DFT results

RS-DDH run on ordered Ga0.5Al0.5P0.75Sb0.25 (R3m, no. 160), +6.75% [0001]/[1-100] shear strain finished: computed direct band gap = 0.741 eV
TASK run on scheelite-type YVO4, +1% uniaxial deformation along [001] finished: computed direct band gap = 3.541 eV [measured: unstrained YVO4 (I41/amd): band gap = 3.8 eV]